Calculated properties

Calculations on the orthorhombic barium strontium germanide Ba2SrGe6(100) surface (#71) (9.3-Å-thick slab) with DFT (PBEsol) yield a DOS near EF (about ±0.2 eV) of 0.421 states/eV per atom.
With DFT (r2SCAN), we obtain for a (001) film of RuGaO4 (about 8 Å thick ({101} on the underlying tetragonal axes), with S for the outermost O) a DOS near EF (about ±0.2 eV) of 0.368 states/eV per atom.
With DFT (LDA), we obtain for the (010) surface of Ca3Ga4Al2 (C2/m) (4.4 Å film) a DOS near EF (about ±0.2 eV) of 0.688 states/eV per atom.
Calculations on the (10-10) surface of YScPt (P-62m) (18.3 Å film) with r²SCAN+SOC yield a DOS near EF (about ±0.2 eV) of 0.973 states/eV per atom.